Si(100)-(2×1), with one H on each dimer atom, Si atom (in Cl2HSi; bonded to H and 2 Cl, and to Si of the surface) of the adsorbed product of the step Si-H* + SiHCl3 → Si-SiHCl2* + HCl, coverage 0.85 per nm² by r²SCAN+rVV10 (remark: the product may have lower forms) -> internuclear distance of the silicon-hydrogen bond 1.48 Å, internuclear distance of the silicon-chlorine bond 2.06 Å, bond distance r(Si–Si) to the surface 2.34 Å, height above the topmost non-hydrogen atom of the adsorbate-free surface 2.2 Å
bare RuAl(110) surface, Si atom (in SiH2; bonded to 2 H, and to 2 Ru of the surface) of reacted SiH4 (split into SiH2 (on Ru) and 2 × H (on Ru)), coverage = 1.00/nm2 by r²SCAN+rVV10 (remark: other products may be lower) -> internuclear distance of the silicon-hydrogen bond 1.50 Å, shortest adsorbate–surface Si–Ru distance 2.39 Å, longest Si–Ru bond length to the surface 2.40 Å, height above the topmost non-hydrogen atom of the adsorbate-free surface 2.0 Å